an Ga atom occupying an Ru site in amorphous Ru80P20 (average over sites) was studied in RPBE on r2SCAN geometries (remark: not checked against measurements; a learned potential made the glass; some hops end in hardly any well; sites were chosen for an easy hop of the host's atom), where its barrier to jump into a neighbouring Ru vacancy equals 0.34 eV.